DFT results

Task: estimate the r²SCAN+rVV10 result for Bi substituting for Te in Ag2ZnSnS3Te [P1] (1 in 5) (remark: doubtful: it includes the strain energy of another functional's geometry).
Answer: energy of substitution 1.14 eV

Task: estimate the r2SCAN meta-GGA result for Mo substituting for Fe (6-fold site) in La2Fe3 [P-3m1] (1 in 18) (remark: doubtful).
Answer: energy of substitution 0.70 eV

Q: What does SevenNet-0+D3(BJ) (machine-learned potential) give for Be substituting for Mg in geikielite (MgTiO3) [R-3] (1 in 8)?
A: The energy of substitution is 1.40 eV.

Task: estimate the DFT (PBEsol) result for a sodium atom occupying a barium lattice site in CuBaSi$_2$P$_3$ [P2$_1$/m] (1 of 6 replaced) (remark: doubtful).
Answer: energy of substitution 2.46 eV

Q: What does HSE06 hybrid DFT give for Pb substituting for Ti (next to 3 C and 1 N) in Ti8C3N2 [C2/m] (1 in 16) (remark: doubtful: it includes the strain energy of another functional's geometry)?
A: The energy of substitution is 6.00 eV.

Q: What does rev-vdW-DF2 give for a selenium atom occupying a boron lattice site in TlSc$_3$B [R$\bar{3}$m] (1 of 7 replaced) (remark: doubtful: it includes the strain energy of another functional's geometry)?
A: The energy of substitution is -2.38 eV.

Q: What does r²SCAN+D3(BJ) give for a gallium atom occupying an indium lattice site in orthorhombic perovskite yttrium indate (1 of 8 replaced)?
A: The energy of substitution is -0.60 eV.

Q: What does r2SCAN meta-GGA give for a sodium atom occupying a palladium lattice site (site 1 of 2) in alpha-Pd$_3$Nb (1 of 27 replaced)?
A: The energy of substitution is 2.08 eV.

Q: What does r²SCAN+SOC give for an yttrium atom occupying a barium lattice site in ordered Ba$_{0.25}$Sr$_{0.75}$O [Cmmm] (1 of 4 replaced)?
A: The energy of substitution is -0.96 eV.

Task: estimate the MACE-MPA-0 (machine-learned potential) result for a chlorine atom occupying a tellurium lattice site (next to 1 Cd, 1 Pb and 4 Sn) in SnCdPb$_2$Te$_4$ [P4mm] (1 of 16 replaced).
Answer: energy of substitution -0.86 eV

Task: estimate the rVV10 result for a germanium atom occupying an arsenic lattice site in B8 aluminium arsenide (1 of 36 replaced) (remark: doubtful: it includes the strain energy of another functional's geometry).
Answer: energy of substitution 0.90 eV

Task: estimate the LAK result for an aluminum atom occupying a tin lattice site (next to 3 Pd and 3 Rh) in Sn$_2$PdRh$_3$La$_2$ [P3m1] (1 of 8 replaced) (remark: doubtful: it includes the strain energy of another functional's geometry).
Answer: energy of substitution -0.18 eV